Relaxed structures from a DFT study of interstitial C near the interface of Al2O3 on 4H-SiC(0001)

They can include metastable forms and reference structures, such as a clean host or a free molecule. Learned potentials proposed many of the starting structures, and made any amorphous part.

A periodic cell (Al50C76H4O81Si75, charge +1, net moment 1 μB), relaxed in HSE06:
286
Lattice="11.0974 0 0 -0.4268 11.0892 0 0.2194 0.2714 24.2736" pbc="T T T"
C 8.161 0.79 0.131
C 10.311 3.076 0.227
C 7.3 3.741 0.22
C 4.266 4.433 0.188
C 6.473 6.65 0.233
C 0.422 8.2 0.219
C 5.573 9.621 0.193
C 0.041 0.082 0.296
C 5.159 1.511 0.328
C 3.416 7.511 0.281
C 8.664 8.903 0.257
C 2.572 10.473 0.281
C 2.197 2.331 0.386
C 1.277 5.228 0.373
C 9.446 5.971 0.434
Si 6.47 0.259 0.815
Si 8.592 2.514 0.799
Si 4.725 6.187 0.775
Si 6.88 8.395 0.802
Si 0.442 1.833 0.891
Si 5.593 3.264 0.852
Si 7.718 5.442 0.912
Si 1.691 7.007 0.873
Si 3.907 9.204 0.91
Si 0.859 9.892 0.893
Si 8.985 10.673 0.862
Si 3.475 1.065 0.994
Si 2.62 4.05 1.014
Si 9.899 7.692 0.997
Si 10.693 4.733 1.06
C 6.458 0.291 2.735
C 8.589 2.516 2.732
C 4.726 6.221 2.714
C 6.895 8.433 2.723
C 3.461 1.053 2.837
C 0.478 1.797 2.786
C 5.592 3.265 2.758
C 7.722 5.466 2.798
C 1.74 6.961 2.781
C 3.879 9.2 2.786
C 0.903 9.92 2.784
C 9.01 10.66 2.762
C 2.607 4.021 2.859
C 10.708 4.735 2.891
C 9.87 7.701 2.852
Si 1.745 0.553 3.422
Si 9.857 1.296 3.397
Si 6.882 2.024 3.368
Si 3.903 2.784 3.439
Si 8.986 4.229 3.436
Si 6.008 4.992 3.393
Si 3.038 5.755 3.421
Si 8.149 7.199 3.412
Si 5.175 7.944 3.363
Si 2.176 8.687 3.413
Si 10.288 9.436 3.422
Si 7.305 10.156 3.383
Si 4.333 10.906 3.418
Si 0.9 3.505 3.465
Si 0.051 6.473 3.464
C 1.753 0.553 5.311
C 9.863 1.297 5.301
C 6.875 2.027 5.279
C 3.897 2.775 5.322
C 0.906 3.505 5.341
C 9 4.241 5.325
C 6.014 4.994 5.295
C 3.041 5.74 5.317
C 0.052 6.469 5.34
C 8.151 7.207 5.308
C 5.171 7.946 5.279
C 2.181 8.685 5.307
C 10.291 9.437 5.311
C 7.303 10.158 5.288
C 4.32 10.904 5.307
Si 6.453 0.304 5.914
Si 3.463 1.048 5.927
Si 0.475 1.78 5.938
Si 8.573 2.517 5.926
Si 5.608 3.267 5.921
Si 2.617 4.008 5.938
Si 10.715 4.738 5.943
Si 7.723 5.483 5.925
Si 4.749 6.228 5.928
Si 1.76 6.963 5.942
Si 9.862 7.708 5.926
Si 6.873 8.437 5.921
Si 3.89 9.177 5.919
Si 0.903 9.918 5.931
Si 9.006 10.661 5.921
C 6.444 0.301 7.804
C 3.464 1.051 7.814
C 0.481 1.777 7.824
C 8.57 2.516 7.817
C 5.613 3.272 7.813
C 2.62 4.004 7.826
C 10.72 4.735 7.826
C 7.738 5.488 7.815
C 4.755 6.228 7.829
C 1.762 6.953 7.825
C 9.867 7.709 7.809
C 6.872 8.438 7.824
C 3.883 9.179 7.818
C 0.907 9.912 7.818
C 9.004 10.662 7.814
Si 8.137 0.791 8.445
Si 5.175 1.546 8.428
Si 10.281 3 8.43
Si 4.329 4.497 8.442
Si 9.447 5.986 8.437
Si 0.481 8.183 8.443
Si 8.585 8.936 8.434
Si 5.585 9.67 8.441
Si 2.607 10.424 8.449
Si 10.72 11.138 8.437
Si 2.191 2.281 8.452
Si 7.316 3.775 8.453
Si 1.336 5.228 8.451
Si 6.466 6.707 8.461
Si 3.464 7.453 8.451
C 5.175 1.562 10.306
C 10.265 2.983 10.306
C 4.334 4.493 10.34
C 9.475 5.999 10.31
C 3.457 7.446 10.35
C 0.494 8.173 10.333
C 8.59 8.938 10.337
C 10.719 11.124 10.326
C 8.109 0.78 10.35
C 2.193 2.289 10.371
C 7.33 3.798 10.37
C 1.34 5.213 10.351
C 6.485 6.696 10.39
C 5.565 9.661 10.353
C 2.603 10.443 10.357
Si 0.465 1.771 10.905
Si 8.555 2.503 10.906
Si 5.631 3.276 10.921
Si 10.713 4.714 10.917
Si 4.752 6.219 10.949
Si 6.879 8.446 10.883
Si 3.846 9.172 10.946
Si 0.9 9.893 10.945
Si 8.997 10.669 10.924
Si 6.387 0.299 10.985
Si 3.487 1.085 10.973
Si 2.626 4.014 10.952
Si 7.83 5.514 11.034
Si 1.752 6.925 10.964
Si 9.888 7.71 10.953
H 0.45 1.73 12.386
H 4.732 6.211 12.441
O 10.649 4.619 12.494
O 6.137 0.274 12.606
O 8.432 2.45 12.575
O 5.639 3.233 12.595
O 2.783 4.048 12.633
O 1.826 6.888 12.628
O 9.85 7.855 12.605
O 3.681 9.262 12.598
O 0.86 9.707 12.59
O 9.037 10.717 12.567
O 3.643 1.193 12.655
O 8.125 5.588 12.675
C 6.89 8.244 12.834
Al 4.194 10.833 13.474
Al 4.047 2.971 13.557
Al 9.356 4.224 13.627
O 6.114 8.585 13.639
Al 2.026 8.52 13.668
Al 10.199 9.475 13.671
Al 9.547 1.122 13.751
Al 6.917 2.447 13.803
Al 2.494 5.45 13.941
Al 8.702 7.021 13.857
O 10.272 2.722 14.2
O 10.442 11.17 14.408
O 7.94 1.071 14.611
O 7.777 3.845 14.638
O 2.725 10.172 14.606
O 5.186 2.091 14.667
O 3.894 4.439 14.74
O 9.815 5.7 14.733
O 2.847 7.112 14.728
O 8.88 8.719 14.661
O 0.515 8.881 14.788
O 1.985 1.673 14.908
Al 1.054 11.042 14.906
O 1.194 4.585 14.979
Al 0.687 2.821 15.084
O 5.071 10.648 15.211
O 7.556 6.781 15.307
Al 6.676 11.244 15.81
Al 7.647 5.119 15.854
Al 0.049 5.591 15.946
Al 3.786 9.669 16.113
Al 4.745 1.359 16.215
Al 8.119 8.368 16.239
Al 4.37 4.394 16.431
Al 2.811 7.2 16.486
O 0.94 6.945 16.608
Al 0.348 8.664 16.619
O 10.937 2.409 16.655
O 0.536 10.692 16.653
O 6.194 4.391 16.798
O 4.509 8.051 16.836
O 6.391 1.407 16.926
O 2.286 8.919 16.868
O 7.36 10.016 16.858
O 4.047 2.771 17.128
O 8.969 5.128 17.144
O 3.416 11.173 17.069
O 9.675 8.429 17.196
O 3.22 5.562 17.263
Al 0.194 0.969 17.595
O 0.315 4.755 17.611
O 7.277 7.444 17.727
Al 6.805 2.925 17.778
Al 10.042 3.591 17.756
Al 1.878 10.46 17.899
O 8.507 2.721 18.125
Al 5.617 7.813 18.219
Al 8.698 6.51 18.304
O 1.801 1.108 18.417
Al 1.849 5.181 18.41
O 9.587 11.259 18.532
Al 3.26 2.099 18.56
O 0.567 9.092 18.642
Al 7.149 10.336 18.677
O 5.552 9.521 18.879
Al 9.892 9.06 19.02
O 10.628 2.629 19.233
O 2.357 3.559 19.175
Al 9.125 1.5 19.416
O 6.122 3.49 19.393
O 9.839 7.233 19.43
O 2.691 10.006 19.37
O 7.374 0.839 19.525
O 4.586 1.208 19.497
O 5.364 6.484 19.523
O 8.178 9.295 19.615
O 8.164 5.488 19.674
O 1.683 6.443 19.683
Al 4.306 10.486 19.684
Al 6.498 5.154 19.942
Al 1.775 8.425 19.852
Al 1.01 2.837 20.115
Al 5.855 2.094 20.506
O 3.373 8.131 20.617
Al 9.429 6.277 20.913
O 10.188 9.712 20.954
O 1.496 1.375 21.067
Al 4.424 6.898 21.073
O 9.6 1.179 21.212
O 0.682 4.181 21.195
Al 1.5 5.816 21.431
Al 8.502 9.184 21.418
O 4.503 10.33 21.448
Al 11.13 0.273 21.509
O 1.355 9.08 21.535
O 4.388 2.568 21.632
O 3.416 5.479 21.611
O 11.014 6.836 21.743
O 8.272 7.387 21.687
O 7.179 2.345 21.801
O 6.476 5.165 21.769
O 5.726 7.882 21.868
O 9.244 4.689 22.003
O 7.258 10.363 21.972
Al 3.017 9.333 22.051
Al 2.955 1.445 22.154
Al 8.24 0.947 22.389
Al 7.655 3.963 22.527
Al -0.015 8.514 22.547
Al 5.741 9.599 22.501
Al 3.906 4.075 22.641
Al 6.888 6.793 22.578
Al 10.839 4.217 22.74
O 3.527 8.061 23.144
O 9.344 9.121 23.13
O 2.745 10.964 23.054
O 0.366 0.328 23.158
O 2.586 2.82 23.206
O 1.227 5.261 23.232
H 5.352 1.776 23.509
H 9.717 6.289 23.62

A periodic cell (Al50C76H4O81Si75), relaxed in HSE06:
286
Lattice="11.0974 0 0 -0.4268 11.0892 0 0.2194 0.2714 24.2736" pbc="T T T"
C 8.155 0.8 0.131
C 10.306 3.083 0.228
C 7.294 3.751 0.221
C 4.261 4.442 0.187
C 6.464 6.66 0.237
C 0.415 8.211 0.215
C 5.565 9.63 0.193
C 0.035 0.094 0.298
C 5.152 1.522 0.325
C 3.412 7.519 0.282
C 8.658 8.916 0.264
C 2.568 10.481 0.274
C 2.194 2.339 0.377
C 1.271 5.236 0.371
C 9.438 5.983 0.433
Si 6.463 0.27 0.812
Si 8.586 2.525 0.798
Si 4.717 6.196 0.776
Si 6.872 8.406 0.803
Si 0.438 1.844 0.89
Si 5.586 3.275 0.851
Si 7.71 5.454 0.912
Si 1.682 7.018 0.868
Si 3.898 9.214 0.909
Si 0.852 9.903 0.888
Si 8.978 10.686 0.864
Si 3.467 1.076 0.989
Si 2.614 4.059 1.008
Si 9.892 7.705 0.996
Si 10.684 4.744 1.055
C 6.444 0.308 2.729
C 8.576 2.533 2.728
C 4.711 6.236 2.711
C 6.881 8.449 2.72
C 3.447 1.069 2.831
C 0.466 1.815 2.783
C 5.579 3.281 2.754
C 7.708 5.482 2.795
C 1.725 6.977 2.774
C 9.856 7.718 2.848
C 3.864 9.217 2.781
C 0.888 9.936 2.778
C 8.997 10.678 2.76
C 2.593 4.036 2.852
C 10.693 4.752 2.886
Si 1.73 0.57 3.419
Si 9.843 1.314 3.396
Si 6.868 2.041 3.365
Si 3.888 2.802 3.435
Si 8.971 4.246 3.435
Si 5.993 5.009 3.389
Si 3.022 5.773 3.415
Si 8.135 7.216 3.41
Si 5.159 7.961 3.359
Si 2.159 8.703 3.408
Si 10.273 9.454 3.42
Si 7.291 10.174 3.379
Si 4.318 10.924 3.413
Si 0.885 3.523 3.462
Si 0.034 6.49 3.46
C 1.731 0.575 5.304
C 9.841 1.319 5.294
C 6.855 2.051 5.27
C 3.876 2.799 5.315
C 0.884 3.529 5.335
C 8.978 4.263 5.32
C 5.994 5.016 5.285
C 3.018 5.765 5.305
C 0.026 6.49 5.333
C 8.13 7.229 5.301
C 5.148 7.969 5.269
C 2.155 8.706 5.297
C 10.269 9.458 5.307
C 7.282 10.181 5.279
C 4.298 10.928 5.296
Si 6.432 0.329 5.904
Si 3.442 1.071 5.921
Si 0.45 1.803 5.933
Si 8.551 2.54 5.925
Si 5.587 3.291 5.916
Si 2.594 4.035 5.932
Si 10.691 4.761 5.942
Si 7.7 5.507 5.923
Si 4.726 6.251 5.918
Si 1.732 6.985 5.935
Si 9.838 7.731 5.927
Si 6.85 8.461 5.913
Si 3.863 9.201 5.909
Si 0.881 9.94 5.928
Si 8.983 10.684 5.919
C 6.417 0.332 7.786
C 3.436 1.082 7.8
C 0.449 1.805 7.811
C 8.543 2.545 7.812
C 5.589 3.301 7.801
C 2.592 4.039 7.811
C 10.689 4.763 7.822
C 7.708 5.52 7.808
C 4.727 6.254 7.807
C 1.723 6.98 7.812
C 9.835 7.738 7.807
C 6.84 8.469 7.804
C 3.845 9.207 7.798
C 0.878 9.94 7.811
C 8.975 10.689 7.808
Si 8.108 0.82 8.44
Si 5.147 1.576 8.419
Si 2.16 2.316 8.434
Si 10.254 3.029 8.432
Si 4.303 4.526 8.433
Si 9.415 6.015 8.441
Si 3.428 7.474 8.423
Si 0.448 8.215 8.445
Si 8.546 8.963 8.436
Si 5.549 9.702 8.415
Si 2.574 10.461 8.45
Si 10.693 11.165 8.434
Si 7.29 3.807 8.452
Si 1.302 5.255 8.452
Si 6.433 6.744 8.454
C 8.074 0.809 10.343
C 5.148 1.599 10.286
C 2.156 2.337 10.319
C 10.236 3.015 10.309
C 4.31 4.523 10.326
C 9.435 6.032 10.313
C 3.41 7.462 10.3
C 0.452 8.211 10.336
C 8.535 8.97 10.332
C 5.505 9.705 10.3
C 10.69 11.154 10.318
C 7.308 3.836 10.361
C 1.297 5.243 10.352
C 6.44 6.746 10.366
C 2.566 10.491 10.36
Si 0.452 1.804 10.888
Si 8.527 2.533 10.909
Si 5.614 3.304 10.912
Si 2.599 4.046 10.943
Si 10.667 4.748 10.935
Si 4.716 6.256 10.924
Si 9.839 7.747 10.95
Si 6.797 8.509 10.914
Si 3.796 9.187 10.876
Si 8.967 10.696 10.912
Si 6.337 0.326 10.952
Si 3.452 1.161 10.991
Si 7.775 5.567 11.038
Si 1.713 6.955 10.956
Si 0.875 9.93 10.96
H 0.482 1.752 12.361
H 4.693 6.266 12.415
O 10.569 4.666 12.518
O 3.663 9.124 12.523
O 6.104 0.257 12.577
O 3.537 1.433 12.591
O 8.436 2.465 12.574
O 5.669 3.245 12.576
O 2.784 4.104 12.61
O 1.796 6.917 12.61
O 9.773 7.894 12.608
O 0.862 9.727 12.607
O 9.039 10.728 12.55
O 8.009 5.704 12.666
C 6.796 8.355 12.835
Al 4.084 2.916 13.51
O 5.994 8.875 13.639
Al 4.668 10.237 13.552
Al 9.407 4.069 13.685
Al 8.288 7.291 13.657
Al 2.08 8.456 13.658
Al 10.209 9.441 13.677
Al 9.573 1.033 13.764
Al 6.912 2.432 13.809
Al 2.558 5.369 13.955
O 10.36 2.591 14.146
O 10.467 11.101 14.426
O 7.966 1.031 14.609
O 7.799 3.784 14.62
O 2.879 9.964 14.615
O 5.252 2.097 14.669
O 3.947 4.385 14.717
O 2.881 7.024 14.716
O 8.819 8.831 14.656
O 0.562 8.857 14.79
Al 1.101 10.91 14.876
O 2.015 1.534 14.974
O 1.283 4.473 14.979
O 9.801 5.234 15.045
Al 0.739 2.71 15.089
O 7.693 6.788 15.316
O 5.165 10.606 15.319
Al 7.991 5.112 15.782
Al 6.758 11.255 15.88
Al 0.172 5.442 15.99
Al 4.781 1.315 16.175
Al 3.825 9.617 16.177
Al 8.186 8.377 16.255
Al 4.469 4.346 16.396
Al 2.85 7.138 16.475
O 0.974 6.88 16.581
Al 0.392 8.608 16.629
O 10.946 2.368 16.66
O 0.576 10.617 16.656
O 6.262 4.38 16.779
O 4.548 8.002 16.831
O 2.322 8.847 16.925
O 7.433 10.028 16.926
O 6.416 1.398 16.951
O 4.076 2.732 17.101
O 3.439 11.137 17.078
O 9.729 8.434 17.196
O 8.947 5.067 17.344
O 3.275 5.512 17.256
Al 0.23 0.91 17.56
O 0.39 4.681 17.649
Al 6.85 2.954 17.735
O 7.309 7.458 17.743
Al 10.064 3.56 17.788
Al 1.901 10.428 17.909
O 8.537 2.639 18.117
Al 5.642 7.778 18.218
O 1.821 1.085 18.402
Al 1.926 5.134 18.426
Al 8.668 6.485 18.376
Al 3.295 2.063 18.528
O 9.657 11.225 18.566
O 0.59 9.056 18.669
Al 7.151 10.309 18.714
O 5.557 9.49 18.885
Al 9.913 9.056 19.017
O 2.412 3.519 19.196
O 10.634 2.625 19.272
Al 9.156 1.466 19.421
O 6.162 3.468 19.387
O 2.7 10.002 19.395
O 4.609 1.187 19.497
O 5.368 6.462 19.526
O 9.835 7.232 19.453
O 7.388 0.806 19.572
O 8.204 9.292 19.645
O 1.718 6.412 19.686
Al 4.32 10.472 19.685
O 8.138 5.517 19.773
Al 1.798 8.401 19.855
Al 6.483 5.124 19.959
Al 1.04 2.817 20.11
Al 5.902 2.061 20.479
O 3.397 8.122 20.616
Al 9.433 6.282 20.945
O 10.216 9.693 20.991
O 1.519 1.356 21.064
Al 4.437 6.885 21.073
O 9.613 1.155 21.221
O 0.707 4.161 21.2
Al 1.512 5.801 21.431
Al 8.519 9.185 21.441
O 4.518 10.324 21.45
Al 11.15 0.267 21.512
O 1.379 9.056 21.539
O 4.418 2.556 21.629
O 3.429 5.471 21.617
O 11.028 6.83 21.748
O 8.29 7.393 21.738
O 7.199 2.343 21.804
O 6.453 5.152 21.794
O 5.735 7.875 21.864
O 9.255 4.685 22.021
Al 3.033 9.331 22.043
O 7.265 10.355 21.989
Al 2.982 1.443 22.141
Al 8.249 0.942 22.39
Al 7.66 3.959 22.53
Al -0.01 8.521 22.535
Al 5.748 9.591 22.506
Al 3.932 4.065 22.634
Al 6.887 6.786 22.587
Al 10.851 4.203 22.736
O 2.754 10.963 23.048
O 3.54 8.066 23.145
O 9.351 9.149 23.145
O 0.378 0.358 23.162
O 2.601 2.816 23.197
O 1.23 5.256 23.232
H 5.347 1.788 23.506
H 9.71 6.298 23.619

A periodic cell (Al50C76H4O81Si75, charge -1, net moment 1 μB), relaxed in HSE06:
286
Lattice="11.0974 0 0 -0.4268 11.0892 0 0.2194 0.2714 24.2736" pbc="T T T"
C 8.179 0.782 0.129
C 10.326 3.067 0.231
C 7.315 3.729 0.232
C 4.282 4.422 0.183
C 6.489 6.639 0.236
C 0.428 8.194 0.209
C 5.589 9.613 0.187
C 0.051 0.075 0.302
C 5.174 1.503 0.32
C 3.43 7.499 0.261
C 8.668 8.891 0.277
C 2.584 10.462 0.263
C 2.215 2.321 0.371
C 1.289 5.221 0.369
C 9.459 5.963 0.434
Si 6.486 0.251 0.808
Si 8.608 2.504 0.803
Si 4.739 6.176 0.768
Si 6.89 8.384 0.809
Si 0.459 1.825 0.887
Si 5.606 3.255 0.852
Si 7.732 5.433 0.915
Si 1.701 7.003 0.86
Si 3.919 9.194 0.894
Si 0.871 9.881 0.884
Si 8.996 10.663 0.867
Si 3.488 1.055 0.981
Si 2.635 4.041 1.002
Si 9.911 7.684 0.998
Si 10.706 4.727 1.058
C 6.469 0.285 2.725
C 8.6 2.509 2.729
C 4.735 6.213 2.705
C 6.903 8.424 2.723
C 3.472 1.044 2.824
C 0.491 1.791 2.779
C 5.602 3.258 2.753
C 2.617 4.014 2.846
C 7.732 5.459 2.797
C 1.751 6.955 2.769
C 9.882 7.691 2.849
C 3.889 9.19 2.77
C 0.914 9.911 2.774
C 9.019 10.653 2.76
C 10.718 4.73 2.887
Si 1.755 0.543 3.414
Si 9.868 1.29 3.393
Si 6.891 2.017 3.366
Si 3.912 2.778 3.43
Si 8.996 4.223 3.435
Si 6.016 4.986 3.392
Si 3.047 5.75 3.415
Si 8.16 7.192 3.415
Si 5.183 7.934 3.361
Si 2.187 8.678 3.408
Si 10.299 9.427 3.417
Si 7.313 10.149 3.38
Si 4.343 10.896 3.408
Si 0.911 3.5 3.459
Si 0.064 6.468 3.463
C 1.759 0.543 5.296
C 9.867 1.292 5.286
C 6.881 2.023 5.27
C 3.904 2.771 5.306
C 0.914 3.502 5.328
C 9.007 4.238 5.315
C 6.02 4.992 5.289
C 3.048 5.736 5.305
C 0.064 6.466 5.336
C 8.161 7.203 5.303
C 5.179 7.937 5.269
C 2.192 8.677 5.299
C 10.299 9.429 5.298
C 7.308 10.152 5.274
C 4.328 10.894 5.29
Si 6.459 0.297 5.907
Si 3.473 1.04 5.909
Si 0.479 1.774 5.921
Si 8.579 2.515 5.921
Si 5.612 3.265 5.919
Si 2.626 4.006 5.931
Si 10.722 4.736 5.94
Si 7.73 5.479 5.927
Si 4.751 6.224 5.936
Si 9.872 7.703 5.931
Si 6.879 8.433 5.921
Si 3.903 9.167 5.92
Si 0.909 9.905 5.924
Si 9.011 10.655 5.91
Si 1.771 6.958 5.951
C 6.449 0.297 7.785
C 3.471 1.045 7.779
C 0.48 1.773 7.79
C 8.573 2.519 7.802
C 5.615 3.273 7.801
C 2.626 4.002 7.806
C 10.722 4.738 7.813
C 7.74 5.488 7.803
C 4.751 6.225 7.828
C 1.773 6.948 7.832
C 9.876 7.707 7.806
C 6.877 8.436 7.807
C 3.899 9.171 7.81
C 0.908 9.894 7.801
C 9.007 10.655 7.786
Si 8.143 0.788 8.423
Si 5.181 1.544 8.413
Si 2.192 2.274 8.412
Si 10.288 3.003 8.414
Si 9.445 5.989 8.443
Si 8.585 8.931 8.437
Si 2.613 10.414 8.415
Si 10.722 11.132 8.407
Si 7.315 3.779 8.456
Si 4.332 4.494 8.457
Si 1.339 5.218 8.452
Si 6.465 6.709 8.463
Si 3.471 7.456 8.485
Si 0.488 8.164 8.469
Si 5.605 9.669 8.458
C 8.122 0.786 10.308
C 5.175 1.559 10.274
C 2.187 2.272 10.295
C 10.275 2.991 10.284
C 1.337 5.185 10.332
C 9.466 6.013 10.311
C 6.476 6.705 10.344
C 8.583 8.941 10.312
C 2.602 10.437 10.284
C 10.719 11.121 10.277
C 7.327 3.803 10.361
C 4.327 4.487 10.355
C 3.47 7.468 10.396
C 0.51 8.143 10.374
C 5.602 9.675 10.362
Si 3.476 1.071 10.893
Si 0.473 1.764 10.861
Si 8.563 2.507 10.859
Si 2.618 3.97 10.936
Si 10.7 4.728 10.917
Si 0.91 9.898 10.886
Si 8.999 10.664 10.889
Si 6.407 0.325 10.974
Si 5.624 3.262 10.972
Si 7.8 5.544 11.03
Si 4.772 6.223 10.969
Si 1.786 6.859 11.04
Si 9.873 7.734 10.976
Si 6.881 8.428 10.992
Si 3.882 9.234 10.95
H 0.482 1.729 12.338
O 3.542 1.169 12.541
O 8.465 2.409 12.514
O 10.57 4.666 12.494
H 4.782 6.183 12.453
O 0.875 9.803 12.529
O 9.083 10.766 12.525
O 6.22 0.459 12.604
O 5.68 3.168 12.599
O 2.672 3.876 12.605
O 9.757 7.947 12.627
O 6.931 8.292 12.587
O 3.742 9.55 12.555
O 8.046 5.711 12.665
O 1.907 6.604 12.654
Al 6.918 2.36 13.63
Al 9.313 4.215 13.631
Al 8.131 7.467 13.569
Al 2.111 8.98 13.615
Al 4.272 11.065 13.567
Al 9.512 1.141 13.703
Al 10.129 9.551 13.691
Al 3.504 2.595 13.761
Al 2.53 5.269 13.846
O 10.235 2.711 14.145
O 10.847 0.175 14.415
O 7.709 3.795 14.538
O 7.926 1.057 14.577
O 4.865 1.657 14.58
O 8.701 8.946 14.627
O 2.688 10.492 14.599
O 1.979 1.826 14.693
C 3.298 7.945 14.667
O 3.774 4.1 14.761
O 3.383 6.551 14.842
O 0.495 9.07 14.764
O 1.195 4.56 14.917
Al 1.02 11.14 14.906
Al 0.608 2.871 15.028
O 9.726 5.304 15.036
O 7.612 6.86 15.246
O 5.198 10.42 15.181
Al 7.885 5.149 15.697
Al 6.712 11.163 15.766
Al 0.131 5.545 15.922
Al 3.821 9.428 15.958
Al 8.171 8.399 16.238
Al 4.759 1.236 16.282
Al 4.37 4.332 16.387
O 1.035 6.944 16.4
Al 2.936 7.151 16.527
Al 0.447 8.665 16.545
O 10.996 2.436 16.643
O 6.186 4.37 16.711
O 0.621 10.799 16.66
O 6.435 1.398 16.853
O 7.418 10.031 16.92
O 2.266 8.899 16.97
O 4.085 2.692 17.145
O 4.5 7.925 17.122
O 9.767 8.471 17.116
O 3.548 11.003 17.105
O 8.829 5.039 17.288
O 3.219 5.459 17.309
Al 0.257 1.011 17.63
O 0.31 4.803 17.622
Al 6.847 2.964 17.656
Al 10.035 3.605 17.731
O 7.332 7.457 17.763
Al 1.971 10.461 17.883
O 8.533 2.652 18.09
O 1.875 1.137 18.439
Al 1.872 5.148 18.435
Al 8.622 6.41 18.368
Al 5.683 7.774 18.351
O 9.65 11.287 18.548
Al 3.322 2.121 18.613
O 0.569 9.078 18.687
Al 7.188 10.334 18.701
Al 9.918 8.977 18.927
O 5.637 9.495 18.988
O 10.659 2.649 19.214
O 2.389 3.558 19.227
Al 9.161 1.501 19.398
O 6.176 3.45 19.354
O 9.819 7.182 19.396
O 2.669 10.055 19.447
O 4.636 1.181 19.506
O 7.4 0.836 19.57
O 5.419 6.435 19.614
O 8.271 9.32 19.624
O 1.697 6.429 19.696
Al 4.323 10.453 19.667
O 8.158 5.447 19.784
Al 1.812 8.424 19.829
Al 6.495 5.078 19.993
Al 1.031 2.823 20.122
Al 5.969 2.026 20.439
O 3.443 8.135 20.563
Al 9.438 6.262 20.925
O 1.519 1.368 21.081
Al 4.437 6.89 21.109
O 10.248 9.685 21.061
O 9.638 1.183 21.206
O 0.687 4.167 21.203
Al 1.499 5.812 21.431
Al 8.546 9.182 21.425
Al 11.158 0.27 21.513
O 1.409 8.984 21.544
O 4.533 10.329 21.454
O 4.436 2.557 21.615
O 3.422 5.473 21.63
O 11.003 6.817 21.743
O 8.286 7.386 21.687
O 7.222 2.336 21.804
O 6.471 5.128 21.822
O 5.75 7.878 21.891
O 9.256 4.677 22.037
Al 3.056 9.321 22.017
O 7.294 10.359 21.971
Al 3.012 1.436 22.128
Al 8.281 0.942 22.382
Al 7.674 3.943 22.547
Al -0.014 8.524 22.519
Al 5.774 9.6 22.493
Al 3.947 4.057 22.624
Al 6.91 6.78 22.581
Al 10.851 4.204 22.745
O 2.753 10.95 23.038
O 3.546 8.035 23.119
O 0.36 0.33 23.166
O 2.621 2.804 23.192
O 1.23 5.255 23.232
O 9.334 9.095 23.16
H 5.371 1.774 23.5
H 9.732 6.283 23.621
